HfBr4 on a β-Si3N4(0001) substrate with NH2 and NH areal densities of 6.0 and 6.0 nm⁻², respectively, non-dissociative adsorption, θ = 0.67 nm⁻² by rev-vdW-DF2//r2SCAN+rVV10 (remark: not checked against measurements) => adsorption energy E_ads (negative = exothermic) -1.07 eV
1,3-dimethylimidazol-2-ylidene adsorbed on amorphous SiO2 with 4.1 F per nm², non-dissociative adsorption, θ = 0.69 nm⁻² by ωB97M-V//r2SCAN+rVV10 (remark: not checked against measurements; one small patch, and a learned potential made the glass; the surface is metastable, as it has a lower form) => adsorption energy E_ads (negative = exothermic) -1.54 eV
Ir(acac)3 adsorbed on bare Ir(111), non-dissociative adsorption, θ = 0.63 nm⁻² by rev-vdW-DF2 (remark: the same calculation in r2SCAN+rVV10 missed its lab check) => adsorption energy E_ads (negative = exothermic) -1.84 eV
Co(Me-amd)2 adsorbed on Co(0001), Me-amd: N,N'-dimethylacetamidinate by rev-vdW-DF2 (remark: this method missed its lab check) => E_ads (negative if bound) -3.46 eV, formation energy relative to Co(s), CH4(g), NH3(g) and H2(g) 7.18 eV
adsorbed N2H4 on a bare monoclinic HfO2 (-111) surface, non-dissociative adsorption, θ = 0.76 nm⁻² by r2SCAN+rVV10 => adsorption energy E_ads (negative = exothermic) -2.09 eV
NH3 adsorbed on Mo(110) precovered with 2.9 (CH3)3CN per nm², 1.75 nm² cell by RPBE//rev-vdW-DF2 (remark: the same calculation in rev-vdW-DF2 missed its lab check on clean surfaces) => E_ads (negative if bound) -0.12 eV
bis(hexafluoroacetylacetonato)palladium adsorbed on bare Cu(111), non-dissociative adsorption, θ = 0.67 nm⁻² by rev-vdW-DF2 (remark: the same calculation in r2SCAN+rVV10 missed its lab check) => adsorption energy E_ads (negative = exothermic) -1.27 eV
hexafluorobutadiene adsorbed on hydroxylated monoclinic ZrO2(-111), with 4.5 bridging OH per nm², coverage 0.75 per nm², intact by RPBE-D3//r2SCAN+rVV10 (remark: not checked against measurements) => adsorption energy E_ads (negative = exothermic) -0.55 eV
Si-terminated PtSi(011) with adsorbed cyclo[C(CH3)(SiCl3)CHCHCHCH] (axes b < a < c) by RPBE//rev-vdW-DF2 (remark: the same calculation in rev-vdW-DF2 missed its lab check) => E_ads (negative if bound) -0.37 eV, E_f (vs. CH4(g), SiH4(g), HCl(g), H2(g)) 5.00 eV
Ru(chd)(CO)3 adsorbed on Ru(0001) precovered with 1.3 chd per nm², 1.59 nm² cell, chd: 1,3-cyclohexadiene by RPBE//rev-vdW-DF2 (remark: the same calculation in rev-vdW-DF2 missed its lab check on clean surfaces; the search may have missed a lower arrangement of the layer) => E_ads (negative if bound) -0.84 eV, change in adsorption energy relative to the clean surface (positive = weaker binding) 0.35 eV
CF4/TiN(100) adsorption system with a bare substrate, non-dissociative adsorption, θ = 0.86 nm⁻² by rev-vdW-DF2 (remark: the same calculation in r2SCAN+rVV10 missed its lab check; the program warned about an electronic state) => adsorption energy E_ads (negative = exothermic) -0.21 eV
pyridine adsorbed on Si(111), with one Cl on each top Si atom, non-dissociative adsorption, θ = 0.87 nm⁻² by RPBE-D3//r2SCAN+rVV10 (remark: not checked against measurements) => adsorption energy E_ads (negative = exothermic) -0.28 eV